formula, space group, method, largest atomic moment [μB], magnetisation [T], size of the spin polarisation at Fermi level [%], lead of parallel spins over the best other order [meV per magnetic atom], lab value
Sr2FeMoO6, Fm-3m, PBE, 3.54, 0.37, 100, 5, Sr2FeMoO6 (orthorhombic): saturation magnetisation = 0.25 T